According to ωB97M-V//ωB97X-D3(BJ), gaseous CdI (name: cadmium monoiodide) has a Cd 5s contribution to the orbital occupied by the extra electron at the optimized anion geometry of 55 %, an I 5p contribution to the orbital occupied by the extra electron at the optimized anion geometry of 38 %, an excess-electron orbital weight outside the occupied free-atom shells (relaxed anion) of 5 % and an RMS orbital radius of the additional electron in the relaxed negative ion of 2.5 Å.